DFT results

* OH-terminated amorphous HfO2 (6.7 OH nm⁻²), C atom (bonded to 3 H and Al; one of 2 alike) of intact adsorbed AlHMe2, 0.84 nm⁻² coverage: r2SCAN ΔSCF on r2SCAN+rVV10 geometries (remark: not checked against measurements; one small patch, and a learned potential made the glass) core-level C 1s binding-energy shift (relative to C bonded to 3 H and Al in gaseous AlHMe2) -1.95 eV, initial-state part of the C 1s shift (relative to C bonded to 3 H and Al in gaseous AlHMe2) -0.77 eV, final-state (screening) part of the C 1s shift (relative to C bonded to 3 H and Al in gaseous AlHMe2) -1.18 eV
* β-Si3N4(0001) (6.0 NH2/nm², 6.0 NH/nm²), C atom (in a molecule with no bond to the surface; bonded to 2 H and 2 C) of intact adsorbed EtCOOH, 0.67 nm⁻² coverage: HSE06 ΔSCF on r2SCAN+rVV10 geometries (remark: not checked against measurements) core-level C 1s binding-energy shift (relative to C bonded to 2 H and 2 C in gaseous EtCOOH) -1.85 eV
* pristine Pt(111), C atom (bonded to 3 H and O) of intact adsorbed MeOH, 0.94 nm⁻² coverage: r2SCAN ΔSCF on r2SCAN+rVV10 geometries (remark: not checked against measurements) core-level C 1s binding-energy shift (relative to C bonded to 3 H and O in gaseous MeOH, after adding the adsorbate-free surface's work function) -0.99 eV, initial-state part of the C 1s shift (relative to C bonded to 3 H and O in gaseous MeOH, after adding the adsorbate-free surface's work function) 1.54 eV, final-state (screening) part of the C 1s shift (relative to C bonded to 3 H and O in gaseous MeOH, after adding the adsorbate-free surface's work function) -2.53 eV
* gaseous 1-methylcyclopentadiene (MeCpH), C atom (bonded to H and 2 C; C-C 1.35 to 1.46 Å; the higher in binding energy of 2 such), isolated molecule: all-electron r2SCAN ΔSCF on r2SCAN+rVV10 geometries C 1s binding energy shift relative to C bonded to 4 H in gas-phase CH4 -0.72 eV
* pristine W(110), C atom (bonded to 3 H and C; one of 4 alike) of intact adsorbed Si(OEt)4, 0.88 nm⁻² coverage: RPBE ΔSCF on r2SCAN+rVV10 geometries (remark: not checked against measurements; partly dissociated, with a bond stretched by over 18%; at best metastable, as a reacted form is lower) core-level C 1s binding-energy shift (relative to C bonded to 3 H and C in gaseous Si(OEt)4, after adding the adsorbate-free surface's work function) -0.57 eV
* adsorbate-free (111) surface of CoSi2 with Si/Co/Si as its top three atomic layers, C atom (bonded to 3 H and N; one of 4 alike) of intact adsorbed SiMe2(NMe2)2, 0.91 nm⁻² coverage: r2SCAN ΔSCF on r2SCAN+rVV10 geometries (remark: not checked against measurements; the hole is probably overscreened in this small cell) work-function-corrected C 1s BE shift (adsorbate-free surface Φ added) relative to C bonded to 3 H and N in gas-phase Me2Si(NMe2)2 0.14 eV
* TiN(111) with a complete O monolayer at the would-be N positions and 1/3 ML of H bound to O, C atom (in C2H5Zn; bonded to 2 H, C and Zn) of the adsorbed product of the step O-H* + ZnEt2 → O-ZnEt* + C2H6, 1.08 nm⁻² coverage: PBEsol ΔSCF on r2SCAN+rVV10 geometries (remark: not checked against measurements; an idealized termination; the product may have lower forms; the hole is probably overscreened in this small cell) core-level C 1s binding-energy shift (relative to C bonded to 2 H, C and Zn in gaseous ZnEt2, after adding the adsorbate-free surface's work function) -1.39 eV
* pristine Co(0001), C atom (in C7H10Pt; bonded to H and 2 C, and to 2 Co of the surface) of reacted Pt(MeCp)Me3 (split into C7H10Pt (on Co) and 2 × CH3 (on Co)), 1.19 nm⁻² coverage: PBEsol ΔSCF on r2SCAN+rVV10 geometries (remark: not checked against measurements; other products may be lower) core-level C 1s binding-energy shift (relative to C bonded to H, 2 C and Pt in gaseous Pt(MeCp)Me3, a mean over 2 such atoms, after adding the adsorbate-free surface's work function) -0.85 eV
* Ru(0001) with a quarter monolayer of atomic oxygen adsorbed at hcp hollows in a (2×2) arrangement, C atom (bonded to 3 H and N; C-N 1.47 Å; one of 3 alike) of intact adsorbed SiH2(NMe2)2, 0.99 nm⁻² coverage: r2SCAN ΔSCF on r2SCAN+rVV10 geometries (remark: not checked against measurements; at best metastable, as a reacted form is lower; a bond of the surface opens) core-level C 1s binding-energy shift (relative to C bonded to 3 H and N in gaseous SiH2(NMe2)2, after adding the adsorbate-free surface's work function) -1.29 eV, initial-state part of the C 1s shift (relative to C bonded to 3 H and N in gaseous SiH2(NMe2)2, after adding the adsorbate-free surface's work function) 0.91 eV, final-state (screening) part of the C 1s shift (relative to C bonded to 3 H and N in gaseous SiH2(NMe2)2, after adding the adsorbate-free surface's work function) -2.20 eV
* TiO2(001) (anatase, hydroxylated, terminal OH at 4.7 nm⁻²), C atom (bonded to 2 H and 2 C) of intact adsorbed Si(nPr)(OMe)3, 0.78 nm⁻² coverage: r2SCAN ΔSCF on r2SCAN+rVV10 geometries (remark: not checked against measurements; the real surface's full reconstruction is left out) core-level C 1s binding-energy shift (relative to C bonded to 2 H and 2 C in gaseous Si(nPr)(OMe)3) -0.56 eV, initial-state part of the C 1s shift (relative to C bonded to 2 H and 2 C in gaseous Si(nPr)(OMe)3) 0.57 eV, final-state (screening) part of the C 1s shift (relative to C bonded to 2 H and 2 C in gaseous Si(nPr)(OMe)3) -1.13 eV
* OH-terminated amorphous Al2O3 (7.2 OH nm⁻²), C atom (bonded to H and 2 C; one of 4 alike) of intact adsorbed benzotriazole, 0.90 nm⁻² coverage: PBEsol ΔSCF on r2SCAN+rVV10 geometries (remark: not checked against measurements; one small patch, and a learned potential made the glass; the surface is metastable, as it has a lower form) core-level C 1s binding-energy shift (relative to C bonded to H and 2 C in gaseous benzotriazole, a mean over 4 such atoms) -0.09 eV
* (-111)-oriented monoclinic ZrO2 after surface hydroxylation (4.5 × 10¹⁴ OH/cm² in bridging sites), C atom (bonded to 2 C and F, and to Zr of the surface) of intact adsorbed hexafluorobutadiene, 0.75 nm⁻² coverage: PBEsol ΔSCF on r2SCAN+rVV10 geometries (remark: not checked against measurements) C 1s XPS binding-energy shift vs. the C with 2 C and F neighbors in gas-phase C4F6 -3.53 eV